DFT results

At the r²SCAN level, Mn on the Sc sublattice at the Σ5 (210)[001] symmetric tilt GB of Cu3Au-type Al3Sc (areal solute density 1/1.12 nm⁻²) (remark: not checked against measurements) shows an impurity segregation energy at the most favourable site with respect to a substitutional lattice site in bulk Al3Sc (negative = exothermic) of -0.33 eV.